First-principles data

HSE06 on r2SCAN geometries gives SnO2 (P42/mnm) with Nb on 6.25% of the Sn sites (1.7×10²¹ cm⁻³) (periodic array of neutral dopants, at the undoped r2SCAN lattice, no spin-orbit coupling) (remark: not checked against measurements) a magnetic moment per dopant of 1 μB, a magnetic moment on Nb of 0.76 μB and a magnetic moment on Nb's neighbors of -0.06 μB.